Computed values

* Mn$_{4}$NbHf (space group F$\bar{4}$3m): r2SCAN with spin–orbit coupling orbital magnetic moment of hafnium with spins along [110] 0.013 Bohr magnetons, orbital magnetic moment of niobium with spins along [110] -0.029 Bohr magnetons, orbital magnetic moment of manganese with spins along [110] -0.008 Bohr magnetons, Hf orbital moment for magnetization along [−1 1 −0.87] -0.014 Bohr magnetons, Nb orbital moment for magnetization along [−1 1 −0.87] -0.024 Bohr magnetons, Mn orbital moment for magnetization along [−1 1 −0.87] -0.005 Bohr magnetons
* YFePdGe2 (space group I-4m2): r2SCAN with spin–orbit coupling m$_{L}$(Fe) with spins along the c direction 0.050 Bohr magnetons, orbital magnetic moment of iron with spins along [1 $\bar{1}$ 0] 0.076 Bohr magnetons
* Mn$_{2}$SrP$_{2}$ (space group I4/mmm): r2SCAN with spin–orbit coupling m$_{L}$(Mn) with spins along the c direction 0.008 Bohr magnetons, Mn orbital moment for magnetization along the a axis 0.008 Bohr magnetons
* FeNa$_{4}$Cl$_{6}$F (space group F$\bar{4}$3m): r2SCAN with spin–orbit coupling m$_{L}$(Fe) with spins along the c direction 0.028 Bohr magnetons, m$_{L}$(Cl) with spins along the c direction 0.003 Bohr magnetons, Fe orbital moment for magnetization along the a axis 0.028 Bohr magnetons, Cl orbital moment for magnetization along the a axis 0.003 Bohr magnetons
* WGa$_{2}$MnO$_{8}$ (space group Cmmm): r2SCAN with spin–orbit coupling orbital magnetic moment of manganese with spins along [130] -0.016 Bohr magnetons, Mn orbital moment for magnetization along [1 −0.30 0] -0.025 Bohr magnetons
* Pt$_{5}$Ni (space group P4/mmm): r2SCAN with spin–orbit coupling m$_{L}$(Ni) with spins along the c direction 0.027 Bohr magnetons, Ni orbital moment for magnetization along the a axis 0.005 Bohr magnetons
* MnTlLiBr$_{6}$ (space group P312): r2SCAN with spin–orbit coupling Mn orbital moment for magnetization along [0.56 0 1] 0.015 Bohr magnetons, orbital magnetic moment of manganese with spins along [120] 0.015 Bohr magnetons
* SnFe$_{2}$CrC (space group C2/m): r2SCAN with spin–orbit coupling Cr orbital magnetic moment (spin quantization axis along b) -0.010 Bohr magnetons, Sn orbital magnetic moment (spin quantization axis along b) 0.004 Bohr magnetons, Cr orbital moment for magnetization along [1 0 0.28] -0.013 Bohr magnetons, Fe orbital moment for magnetization along [1 0 0.28] 0.055 Bohr magnetons, Sn orbital moment for magnetization along [1 0 0.28] -0.003 Bohr magnetons